Simulation summary

crystal & space group & system & method & nearest-neighbor distance averaged over all atoms [Å] & film thickness measured between the outermost atomic centers [Å] & smallest interatomic separation [Å] \\
\hline
GaAlPAs & P3m1 & (11-20) surface, 5.9 Å film & r2SCAN meta-GGA & 2.364 & 4.453 & 2.294 \\